V2HfO6 [Pbcn] by HSEsol (remark: the magnetic order is undecided) => largest atomic magnetic moment 0.75 μ_B, magnetisation μ_0M 0.26 T, E(lowest non-FM order) − E(FM) 0.0 meV per magnetic atom
Sr2YCu3O7 [Pmmm] by r²SCAN+rVV10 => largest atomic magnetic moment 0.37 μ_B, magnetisation μ_0M 0.00 T, magnitude of the spin polarization at the Fermi level 0.00 %, E(lowest non-FM order) − E(FM) -17 meV per magnetic atom
Sn4In8Cd3RuAs16 [I-4m2] by r²SCAN+rVV10 (remark: the magnetic order is undecided) => largest atomic magnetic moment 0.22 μ_B, magnetisation μ_0M 0.00 T, magnitude of the spin polarization at the Fermi level 0.00 %, E(lowest non-FM order) − E(FM) -1 meV per magnetic atom
Cu2MnAs2O8 [P-1] by r²SCAN+U => largest atomic magnetic moment 4.20 μ_B, magnetisation μ_0M 0.00 T, E(lowest non-FM order) − E(FM) -37 meV per magnetic atom
FeSiB [Cmcm] by r2SCAN => largest atomic magnetic moment 2.49 μ_B, magnetisation μ_0M 0.96 T, magnitude of the spin polarization at the Fermi level 28 %, E(lowest non-FM order) − E(FM) 86 meV per magnetic atom
Pd9VSc2 [P4/mmm] by r2SCAN => largest atomic magnetic moment 1.61 μ_B, magnetisation μ_0M 0.00 T, magnitude of the spin polarization at the Fermi level 0.00 %, E(lowest non-FM order) − E(FM) -64 meV per magnetic atom
Cu3K2Ge5O14 [P-1] by r²SCAN+U => largest atomic magnetic moment 0.71 μ_B, magnetisation μ_0M 0.00 T, E(lowest non-FM order) − E(FM) -2 meV per magnetic atom
Co7Zr4Ge6 [Im-3m] by r2SCAN => largest atomic magnetic moment 1.16 μ_B, magnetisation μ_0M 0.05 T, magnitude of the spin polarization at the Fermi level 94 %, E(lowest non-FM order) − E(FM) -18 meV per magnetic atom